r²SCAN-D4//ωB97X-D3(BJ) run on gas-phase dissociative ionization e⁻ + SbMe2Ph → SbMePh + CH3⁺ + 2 e⁻ (remark: not checked against measurements) finished: reaction threshold energy from thermochemistry at 0 K = 12.37 eV